Calculated properties

* Ga4InPAs4 [R3m], (0001) plane strained biaxially by +0.75%: DD-RSH-CAM calculated bandgap 0.85 eV
* RhLiSe2 [P-3m1]: rSCAN calculated bandgap 0.75 eV
* molybdenum monoarsenide [P-6m2]: HISS calculated bandgap 0.00 eV
* CuRuMo4W2 [Pmmm]: HSE06 calculated bandgap 0.00 eV
* SbRh3 [Pm-3m], (001) plane strained biaxially by -2.4%: LDA calculated bandgap 0.00 eV
* Ga6AsP3Sb2 [P1]: HSE12s calculated bandgap 1.37 eV
* hexagonal CoMnGe, uniaxial strain ε = +3% along [11-20]: HSE06 calculated bandgap 0.00 eV
* AlGaN2 [Pmm2]: vdW-DF-cx calculated bandgap 2.59 eV
* Ti3ZnAl2 [P4/mmm]: HSE12 calculated bandgap 0.00 eV
* Ti2CuGe [P4/mmm], +0.5% biaxial strain in the (001) plane: HSEsol calculated bandgap 0.00 eV
* Ga5PtZr [P4/mmm]: HSE03 calculated bandgap 0.00 eV
* Cs2SICl3Br2 [Fmm2]: HISS+SOC calculated bandgap 2.38 eV
* scandium aluminate [P21/m], (100) plane strained biaxially by -1.5%: AM05 calculated bandgap 4.81 eV
* MoTa2Ti2 [P-1]: r2SCAN calculated bandgap 0.00 eV
* Al3Nb3Si2C4 [P-3m1]: HSE06 calculated bandgap 0.00 eV
* Sc5Al2N7 [R-3m]: HISS calculated bandgap 1.90 eV